Calculated properties

Q: What does HISS give for MnFeIr4Ga8 [C2/m] (remark: doubtful: it includes the strain energy of another functional's geometry)?
A: The E_mix (ref. MnIr2Ga4 and FeIr2Ga4, both R-3m) is -1.641 meV atom⁻¹.